Task: estimate the r²SCAN+rVV10 result for PdHg(101) grown on AgYTe2(100).
Answer: smallest cross-interface atomic separation 2.63 Å and interface dipole -0.68 eV

Task: estimate the r²SCAN+rVV10 result for Sr3P4(110) grown on magnesium sulfide (100).
Answer: work of separation 0.45 J/m2, smallest cross-interface atomic separation 2.61 Å and interface dipole -0.08 eV